First-principles data

ScHfSnN (P-3m1) | rev-vdW-DF2 | calculated band gap: 0.00 eV